Crystal & Case & Functional & Remark & Result \\
\hline
PbTiO$_3$ perovskite & coherently strained (001) film, biaxial ε$_∥$ = -1%, P4mm symmetry, referred to pseudocubic axes with b ≥ a & DFT-LDA & not checked against measurements; functionals give different space groups & cell parameter a 3.884 Å; length of lattice vector b 3.884 Å; lattice parameter c 4.008 Å; V$_f$.u. 60.45 Å³; mean octahedron–anion–octahedron bond angle 169.6 ° \\
polar orthorhombic ZrO$_2$ (space group Pca2_1) with 6.25% of the cations replaced by Y and 3.12% of the anions replaced by F & unstressed, disorder represented by a single Zr$_{30}$Y$_2$O$_{62}$F$_2$ quasirandom cell & GGA-PBEsol & not checked against measurements & unit-cell parameter a 5.273 Å; unit-cell dimension along the b axis 5.067 Å; lattice constant c 5.096 Å \\